Relaxed structures from a DFT study of Cd on Zn's site at the Te core of the 30° Shockley partial in ZnTe (F-43m)

They can include metastable forms and reference structures, such as a clean host or a free molecule. Learned potentials proposed many of the starting structures, and made any amorphous part.

The defect in the dipole's cell (CdTe288Zn287, charge +3), relaxed in r2SCAN:
576
Lattice="23.1802 -21.2111 1.0321 21.8721 21.2111 -1.1864 0 0 17.2967" pbc="T T T"
Zn 14.385 10.99 -0.469
Zn 29.384 11.062 -0.513
Te 14.419 13.655 -0.453
Te 29.388 13.695 -0.468
Te 24.446 6.622 -0.354
Zn 19.416 7.467 -0.363
Zn 26.922 7.526 -0.409
Te 19.404 10.118 -0.39
Te 26.902 10.164 -0.425
Zn 21.901 11.011 -0.377
Zn 16.931 14.527 -0.368
Zn 24.412 14.56 -0.373
Zn 24.516 3.983 -0.273
Te 21.92 13.661 -0.349
Te 24.457 17.209 -0.294
Zn 19.508 18.085 -0.254
Zn 22.289 0.446 -0.054
Zn 29.68 0.509 -0.069
Te 19.834 -0.465 -0.015
Te 27.248 -0.445 -0.05
Zn 14.939 0.414 -0.015
Te 24.95 -3.971 0.13
Zn 19.959 -3.109 0.143
Zn 27.442 -3.096 0.149
Zn 17.527 -6.679 0.309
Te 17.498 -4.042 0.263
Te 32.588 -3.907 0.271
Zn 32.568 -6.599 0.358
Zn 12.535 -3.313 0.426
Te 15.051 -7.597 0.453
Zn 10.014 -6.666 0.618
Zn 35.13 -3.14 0.648
Te 10.016 -4.029 0.7
Te 40.174 -4.025 0.747
Zn 5.072 -3.092 0.842
Te 42.831 -0.468 0.92
Zn 10.105 0.445 0.856
Te 35.371 -0.452 0.953
Te 5.146 -0.439 0.992
Zn 40.365 0.443 0.97
Zn 2.691 0.477 1.051
Te 40.547 3.086 1.189
Te 10.582 3.025 1.311
Zn 5.462 4.016 1.252
Zn 35.69 4.096 1.34
Te 35.672 6.707 1.423
Zn 8.071 7.512 1.419
Zn 33.18 0.735 1.545
Te 33.18 3.293 1.602
Zn 13.161 3.847 1.637
Te 13.118 6.527 1.619
Zn 30.648 7.585 1.618
Te 30.646 10.208 1.634
Te 28.186 6.655 1.749
Zn 15.628 7.433 1.731
Te 15.639 10.098 1.702
Zn 25.649 11.04 1.744
Zn 28.149 14.582 1.709
Te 18.28 3.064 1.849
Zn 28.224 4.023 1.822
Te 20.692 6.604 1.808
Zn 23.181 7.497 1.806
Te 23.161 10.142 1.783
Zn 18.144 10.987 1.768
Te 18.176 13.646 1.794
Te 25.662 13.684 1.777
Zn 20.679 14.54 1.82
Te 25.777 3.092 1.902
Zn 20.768 3.959 1.887
Te 20.74 17.193 1.9
Zn 23.24 18.105 1.886
Te 23.52 -0.45 2.13
Te 30.977 -0.433 2.118
Zn 18.535 0.431 2.099
Zn 25.981 0.457 2.095
Te 16.076 -0.481 2.19
Te 26.125 -18.092 2.268
Zn 21.172 -17.215 2.313
Te 21.196 -3.982 2.321
Te 28.74 -3.955 2.334
Zn 23.679 -3.095 2.282
Te 21.245 -14.573 2.399
Te 28.729 -14.549 2.372
Zn 23.743 -13.675 2.366
Te 23.773 -11.027 2.4
Zn 26.273 -10.143 2.4
Te 26.273 -7.489 2.378
Zn 21.255 -6.628 2.391
Zn 28.775 -6.619 2.416
Zn 16.201 -3.127 2.379
Zn 31.25 -3.11 2.383
Zn 16.307 -13.666 2.509
Te 31.289 -11.036 2.467
Zn 18.789 -10.16 2.467
Te 18.768 -7.522 2.475
Te 33.825 -7.499 2.544
Te 16.295 -11.039 2.578
Zn 33.801 -10.175 2.582
Zn 13.78 -6.697 2.597
Te 13.756 -4.074 2.601
Zn 11.275 -10.152 2.701
Zn 36.348 -6.672 2.736
Te 11.271 -7.524 2.758
Te 36.402 -4.001 2.813
Zn 8.801 -3.086 2.893
Zn 38.938 -3.136 2.913
Te 6.314 -3.988 2.974
Te 8.869 -0.442 3.019
Te 39.1 -0.473 3.116
Zn 44.074 0.449 3.1
Zn 6.424 0.482 3.129
Zn 36.671 0.502 3.139
Te 1.493 -0.45 3.213
Te 6.73 3.115 3.397
Zn 39.352 4.005 3.368
Te 36.847 3.124 3.475
Zn 9.292 3.933 3.469
Te 9.331 6.598 3.573
Zn 34.424 7.584 3.604
Te 11.875 10.122 3.725
Zn 31.885 4.136 3.782
Te 31.919 6.742 3.765
Zn 11.855 7.448 3.755
Zn 29.386 11.07 3.81
Te 14.484 3.029 3.866
Te 16.92 6.587 3.91
Zn 26.921 7.528 3.915
Te 19.41 10.124 3.935
Te 26.905 10.167 3.899
Zn 14.387 10.989 3.854
Zn 21.907 11.017 3.947
Te 14.42 13.655 3.871
Te 29.391 13.704 3.855
Te 12.405 -0.599 4.026
Te 29.488 3.131 3.99
Zn 16.979 3.938 3.982
Te 24.445 6.622 3.971
Zn 19.421 7.474 3.961
Te 21.931 13.667 3.975
Zn 16.933 14.527 3.957
Zn 24.425 14.568 3.951
Te 24.485 17.216 4.03
Te 22.037 3.079 4.071
Zn 24.511 3.98 4.053
Zn 19.511 18.084 4.071
Te 19.752 -0.453 4.301
Te 27.254 -0.445 4.272
Zn 14.759 0.41 4.321
Zn 22.227 0.441 4.263
Zn 29.684 0.513 4.254
Zn 24.896 -17.203 4.439
Te 22.394 -18.115 4.464
Te 24.983 -14.557 4.522
Zn 27.488 -13.667 4.536
Zn 25.007 -6.624 4.534
Te 24.953 -3.973 4.454
Zn 19.914 -3.095 4.465
Zn 27.444 -3.095 4.473
Zn 20.018 -13.685 4.573
Te 20.033 -11.043 4.617
Te 27.53 -11.014 4.565
Zn 22.526 -10.152 4.566
Zn 30.039 -10.139 4.617
Te 22.513 -7.505 4.551
Te 30.057 -7.473 4.591
Zn 17.495 -6.626 4.627
Te 17.433 -3.983 4.565
Te 32.589 -3.906 4.595
Te 17.52 -14.572 4.653
Zn 15.034 -10.137 4.743
Zn 32.568 -6.597 4.681
Te 12.534 -11.002 4.849
Te 15.004 -7.501 4.783
Zn 12.485 -3.082 4.759
Zn 10.014 -6.644 4.937
Te 10.019 -4.014 5.016
Zn 35.13 -3.14 4.972
Te 40.175 -4.025 5.072
Zn 5.108 -3.084 5.162
Te 42.83 -0.469 5.249
Zn 10.316 0.439 5.193
Te 35.368 -0.451 5.276
Te 5.239 -0.431 5.307
Zn 40.364 0.442 5.296
Zn 2.764 0.468 5.374
Te 40.551 3.084 5.512
Te 10.575 3.062 5.646
Zn 5.483 4.006 5.564
Zn 35.69 4.102 5.662
Te 35.672 6.713 5.743
Zn 8.077 7.515 5.723
Zn 33.179 0.738 5.867
Te 33.18 3.297 5.924
Zn 13.132 3.885 5.949
Te 13.12 6.558 5.944
Zn 30.65 7.594 5.942
Te 15.643 10.106 6.027
Te 30.648 10.218 5.959
Zn 28.162 14.595 6.034
Zn 28.224 4.026 6.145
Te 20.69 6.603 6.134
Te 28.188 6.659 6.073
Zn 15.633 7.443 6.056
Zn 23.179 7.498 6.13
Te 23.164 10.145 6.107
Zn 18.148 10.993 6.092
Zn 25.652 11.045 6.069
Te 18.182 13.65 6.118
Te 25.672 13.691 6.102
Zn 20.684 14.543 6.142
Te 18.266 3.067 6.179
Te 25.777 3.094 6.225
Zn 20.759 3.956 6.216
Te 20.751 17.196 6.222
Zn 23.254 18.107 6.205
Te 23.516 -0.451 6.426
Te 30.978 -0.432 6.442
Zn 18.456 0.432 6.441
Zn 25.978 0.457 6.407
Te 15.974 -0.463 6.518
Te 26.145 -18.096 6.587
Zn 21.177 -17.216 6.638
Te 21.183 -3.981 6.627
Zn 23.668 -3.096 6.597
Te 21.249 -14.574 6.723
Te 28.738 -14.556 6.691
Zn 23.746 -13.676 6.69
Te 23.777 -11.028 6.724
Zn 26.276 -10.143 6.725
Te 26.276 -7.49 6.702
Zn 21.249 -6.627 6.706
Zn 28.778 -6.62 6.74
Te 28.743 -3.956 6.658
Zn 16.156 -3.101 6.719
Zn 31.252 -3.11 6.707
Zn 16.303 -13.648 6.824
Te 31.291 -11.034 6.784
Zn 18.786 -10.151 6.78
Te 18.76 -7.513 6.773
Te 16.288 -11.017 6.883
Zn 33.803 -10.173 6.897
Te 33.826 -7.496 6.865
Zn 13.737 -6.576 6.947
Zn 11.276 -10.132 7.028
Te 13.668 -3.931 6.969
Te 11.261 -7.5 7.087
Zn 36.349 -6.67 7.058
Te 36.402 -3.999 7.136
Zn 8.842 -3.09 7.22
Zn 38.937 -3.135 7.236
Te 6.34 -3.973 7.306
Te 9.026 -0.439 7.343
Te 39.097 -0.473 7.439
Zn 44.093 0.449 7.417
Te 1.518 -0.448 7.521
Zn 6.546 0.472 7.453
Zn 36.668 0.503 7.462
Te 6.741 3.116 7.719
Zn 39.351 4.005 7.686
Te 36.846 3.124 7.795
Zn 9.277 3.982 7.779
Te 9.327 6.635 7.894
Zn 34.423 7.583 7.926
Te 11.875 10.145 8.048
Zn 31.885 4.135 8.105
Te 31.919 6.741 8.087
Zn 11.85 7.479 8.071
Zn 29.387 11.074 8.136
Te 14.44 3.023 8.178
Te 16.911 6.576 8.237
Zn 26.922 7.53 8.238
Te 26.906 10.169 8.224
Zn 14.39 10.998 8.178
Te 14.422 13.662 8.195
Te 29.393 13.709 8.186
Te 29.487 3.131 8.312
Zn 16.951 3.92 8.308
Te 24.445 6.624 8.295
Zn 19.413 7.468 8.286
Te 19.408 10.121 8.259
Zn 21.905 11.016 8.27
Te 21.931 13.667 8.299
Zn 16.935 14.531 8.279
Zn 24.426 14.57 8.273
Te 22.039 3.079 8.394
Zn 24.512 3.982 8.377
Te 24.489 17.219 8.353
Zn 19.513 18.086 8.39
Te 19.789 -0.461 8.582
Te 27.248 -0.445 8.588
Zn 14.657 0.397 8.65
Zn 22.254 0.441 8.564
Zn 29.679 0.512 8.575
Te 22.404 -18.115 8.786
Zn 24.908 -17.206 8.758
Te 24.989 -14.559 8.844
Te 24.949 -3.971 8.77
Zn 19.91 -3.104 8.777
Zn 27.441 -3.096 8.794
Zn 20.018 -13.681 8.892
Zn 27.496 -13.671 8.855
Te 20.03 -11.039 8.931
Te 27.533 -11.017 8.888
Zn 22.525 -10.151 8.886
Zn 30.043 -10.142 8.939
Te 22.511 -7.503 8.866
Te 30.059 -7.475 8.915
Zn 17.499 -6.646 8.935
Zn 25.005 -6.623 8.854
Te 17.435 -4.01 8.863
Te 32.59 -3.908 8.92
Te 17.52 -14.571 8.962
Zn 32.57 -6.6 9.005
Zn 15.029 -10.131 9.05
Te 14.998 -7.494 9.082
Te 12.533 -11.003 9.169
Zn 12.489 -3.062 9.218
Zn 10.016 -6.637 9.274
Zn 35.13 -3.14 9.296
Te 10.026 -4.005 9.371
Te 40.177 -4.022 9.394
Zn 5.112 -3.078 9.486
Zn 10.221 0.478 9.548
Te 35.368 -0.452 9.599
Te 42.832 -0.467 9.56
Te 5.269 -0.425 9.608
Zn 40.366 0.445 9.614
Zn 2.785 0.466 9.681
Te 40.55 3.087 9.832
Te 12.558 -0.549 9.856
Zn 5.484 4.005 9.886
Te 10.518 3.101 9.964
Zn 35.688 4.096 9.984
Te 35.671 6.707 10.064
Zn 8.075 7.521 10.053
Zn 33.176 0.734 10.189
Te 33.179 3.293 10.246
Zn 13.071 3.916 10.228
Te 13.107 6.58 10.259
Zn 30.648 7.585 10.265
Te 30.645 10.208 10.283
Te 28.186 6.655 10.396
Zn 15.629 7.446 10.378
Te 15.641 10.108 10.351
Te 23.161 10.144 10.431
Zn 18.147 10.993 10.415
Zn 25.649 11.043 10.393
Te 18.18 13.65 10.441
Te 25.665 13.689 10.428
Zn 28.153 14.591 10.361
Te 18.271 3.054 10.499
Te 25.778 3.091 10.548
Zn 20.758 3.959 10.538
Zn 28.225 4.023 10.468
Te 20.69 6.604 10.457
Zn 23.18 7.498 10.454
Zn 20.682 14.543 10.464
Te 20.745 17.196 10.543
Zn 23.246 18.108 10.523
Te 16.175 -0.529 10.741
Te 23.517 -0.451 10.745
Zn 25.98 0.455 10.729
Te 30.974 -0.435 10.763
Zn 18.595 0.423 10.755
Te 26.148 -18.097 10.912
Te 21.188 -3.984 10.939
Zn 23.673 -3.096 10.916
Zn 21.178 -17.215 10.957
Te 21.247 -14.572 11.043
Te 28.74 -14.557 11.016
Zn 23.746 -13.676 11.009
Te 23.775 -11.027 11.045
Zn 26.275 -10.144 11.046
Te 26.273 -7.489 11.023
Zn 21.252 -6.63 11.025
Te 28.74 -3.957 10.979
Zn 16.209 -3.145 11.049
Zn 31.25 -3.112 11.03
Zn 16.306 -13.664 11.136
Te 31.29 -11.029 11.113
Zn 18.789 -10.159 11.1
Te 18.764 -7.521 11.088
Zn 28.776 -6.622 11.063
Te 16.293 -11.037 11.181
Zn 33.804 -10.172 11.229
Te 33.827 -7.496 11.193
Zn 13.772 -6.67 11.296
Zn 11.275 -10.152 11.352
Te 11.269 -7.524 11.412
Zn 36.35 -6.669 11.384
Te 13.737 -4.045 11.351
Te 36.403 -3.998 11.461
Te 6.323 -3.976 11.639
Zn 8.817 -3.083 11.554
Zn 38.939 -3.134 11.559
Te 8.934 -0.428 11.718
Zn 44.086 0.451 11.729
Te 39.099 -0.471 11.759
Te 1.508 -0.446 11.822
Zn 6.469 0.477 11.814
Zn 36.668 0.502 11.785
Zn 39.351 4.004 12.008
Te 6.718 3.119 12.058
Te 36.846 3.123 12.119
Zn 9.252 3.987 12.119
Te 9.32 6.635 12.231
Zn 34.421 7.566 12.25
Zn 31.884 4.127 12.429
Te 31.916 6.732 12.411
Zn 11.849 7.463 12.409
Te 11.874 10.134 12.379
Te 14.405 3.118 12.47
Te 26.898 10.16 12.548
Zn 14.387 10.994 12.504
Zn 29.38 11.055 12.459
Te 14.42 13.659 12.52
Te 29.377 13.687 12.509
Te 29.485 3.127 12.637
Zn 16.957 3.927 12.617
Te 16.912 6.58 12.558
Te 24.444 6.621 12.619
Zn 19.415 7.47 12.61
Zn 26.92 7.523 12.562
Te 19.405 10.121 12.583
Zn 21.902 11.013 12.594
Te 21.923 13.664 12.623
Zn 16.933 14.529 12.603
Zn 24.416 14.564 12.598
Te 22.045 3.077 12.714
Zn 24.516 3.981 12.7
Te 24.465 17.213 12.678
Zn 19.51 18.087 12.713
Te 19.831 -0.47 12.933
Te 27.247 -0.447 12.913
Zn 22.287 0.442 12.903
Zn 29.679 0.509 12.899
Cd 14.781 0.381 12.991
Te 22.398 -18.113 13.109
Zn 24.902 -17.203 13.078
Te 24.948 -3.971 13.093
Zn 19.95 -3.114 13.106
Zn 27.441 -3.097 13.117
Te 24.985 -14.557 13.166
Zn 20.016 -13.684 13.215
Zn 27.492 -13.668 13.177
Te 27.53 -11.014 13.212
Zn 22.524 -10.151 13.208
Te 22.509 -7.504 13.19
Te 30.056 -7.474 13.241
Zn 25.004 -6.623 13.177
Te 17.481 -4.03 13.197
Te 32.589 -3.907 13.244
Te 17.519 -14.573 13.285
Te 20.029 -11.042 13.255
Zn 30.04 -10.141 13.267
Zn 17.524 -6.668 13.267
Zn 32.568 -6.599 13.331
Zn 15.051 -10.214 13.369
Te 15.049 -7.593 13.398
Te 12.534 -11.024 13.492
Zn 10.003 -6.69 13.592
Zn 12.496 -3.313 13.582
Zn 35.13 -3.14 13.62
Te 9.987 -4.057 13.693
Te 40.175 -4.023 13.718
Zn 5.082 -3.085 13.812
Te 35.37 -0.452 13.925
Te 42.831 -0.466 13.88
Te 5.183 -0.43 13.939
Zn 40.365 0.445 13.937
Zn 2.719 0.474 14.004
Zn 9.993 0.488 13.962
Te 40.547 3.088 14.157
Zn 5.464 4.016 14.217
Te 12.357 -0.695 14.27
Te 10.519 3.074 14.296
Zn 35.688 4.091 14.31
Te 35.672 6.701 14.391
Zn 8.07 7.517 14.391
Zn 33.176 0.731 14.515
Te 33.178 3.289 14.573
Zn 13.099 3.881 14.608
Te 13.104 6.552 14.604
Zn 30.646 7.575 14.59
Te 30.64 10.197 14.607
Te 28.183 6.65 14.721
Zn 15.624 7.435 14.704
Te 15.637 10.099 14.676
Zn 18.142 10.988 14.741
Zn 25.645 11.034 14.718
Zn 28.14 14.571 14.686
Te 18.274 3.05 14.813
Zn 28.225 4.019 14.794
Te 20.689 6.6 14.78
Zn 23.179 7.493 14.778
Te 23.157 10.139 14.755
Te 18.175 13.646 14.766
Te 25.653 13.679 14.752
Zn 20.676 14.54 14.79
Te 25.779 3.09 14.873
Zn 20.764 3.955 14.856
Te 20.735 17.193 14.869
Zn 23.233 18.107 14.851
Te 23.53 -0.452 15.088
Te 30.972 -0.435 15.089
Zn 18.631 0.431 15.092
Zn 25.989 0.455 15.06
Te 26.129 -18.093 15.24
Zn 23.684 -3.097 15.247
Te 16.227 -0.579 15.238
Zn 21.173 -17.213 15.281
Te 28.731 -14.55 15.343
Zn 23.743 -13.674 15.333
Te 26.27 -7.488 15.349
Te 21.203 -3.989 15.278
Te 28.737 -3.956 15.305
Te 21.244 -14.571 15.369
Te 23.771 -11.026 15.37
Te 31.289 -11.033 15.442
Zn 18.791 -10.167 15.43
Zn 26.272 -10.143 15.37
Te 18.774 -7.529 15.428
Zn 21.26 -6.634 15.357
Zn 28.774 -6.62 15.388
Zn 16.268 -3.21 15.393
Zn 31.248 -3.112 15.355
Zn 16.31 -13.679 15.47
Te 16.3 -11.056 15.526
Te 33.826 -7.498 15.517
Zn 33.802 -10.175 15.556
Zn 13.796 -6.828 15.588
Te 13.833 -4.214 15.619
Zn 11.271 -10.177 15.677
Te 11.263 -7.551 15.734
Zn 36.349 -6.671 15.708
Te 36.403 -4 15.785
Zn 8.776 -3.125 15.876
Zn 38.939 -3.135 15.885
Te 6.289 -3.999 15.958
Te 8.746 -0.464 16.056
Te 39.102 -0.472 16.085
Zn 6.324 0.508 16.143
Zn 36.671 0.501 16.111
Zn 44.068 0.45 16.06
Te 1.486 -0.447 16.16
Zn 39.351 4.003 16.339
Te 6.705 3.127 16.384
Te 36.846 3.122 16.446
Zn 9.266 3.958 16.463
Te 9.32 6.613 16.561
Zn 34.421 7.564 16.577
Te 31.916 6.731 16.737
Zn 11.846 7.457 16.743
Te 11.872 10.127 16.705
Te 14.482 2.999 16.818
Zn 31.884 4.126 16.755
Zn 16.985 3.926 16.949
Te 16.915 6.575 16.881
Te 22.045 3.079 17.039
Te 29.485 3.127 16.963
Te 12.497 -0.678 17.16
Te 22.39 -18.113 17.434
Zn 24.891 -17.2 17.407
Te 24.98 -14.554 17.492
Zn 20.016 -13.683 17.544
Zn 27.486 -13.666 17.506
Te 27.528 -11.013 17.537
Zn 22.523 -10.151 17.538
Te 22.51 -7.503 17.524
Zn 25.005 -6.623 17.506
Te 17.519 -14.573 17.623
Te 20.028 -11.041 17.59
Zn 30.038 -10.141 17.593
Te 30.056 -7.474 17.565
Zn 15.053 -10.218 17.713
Te 12.535 -11.026 17.821
